First-principles data

trigonal KSr2IrH8 (space group P-3m1, #164) by r²SCAN shifted to the HSE06 gap -> refractive index at 589 nm (across c) 2.02, refractive index at 589 nm (along c) 2.03